First-principles data

Formula & Space group & Functional & Average volume per atom [Å³ per atom] \\
\hline
cubic BaO & F-43m & r²SCAN+rVV10 & 26 \\
CsNb3Ge5 & P6/mmm & r²SCAN+rVV10 & 21 \\